Computed values

crystal, system, theory, Bader charge of Sc [e], Hirshfeld-partitioned spin magnetization on Sc [μB], total spin magnetic moment [μB], shortest Sc–B interatomic distance [Å], shortest Sc–N interatomic distance [Å]
"one Sc atom on suspended single-layer h-BN with a 21.8° tilt GB made of 5-7 rings, B-B bonded", "adsorption minimum, atom coming from beneath the sheet", r2SCAN+rVV10, 0.97, 0.89, 1, 2.24, 2.46